formula; case; theory; remark; effective activation Gibbs energy at 25 °C (maximum rise above the lowest preceding minimum, reactants included) [kJ/mol]; log10 of the pseudo-first-order Eyring rate constant per bond in s⁻¹ at 25 °C and 1 mol/L etchant
the aqueous oxidation of the Si-Si bond of Si(SiH3)2F-SiH3 (a cluster model of silicon) by H2O2; 3 further explicit waters, etchant at 1 mol/L, multistep oxidation; LC-ωPBE-D3(BJ)/SMD//B3LYP-D4; this method missed its lab check; 87.3; -2.5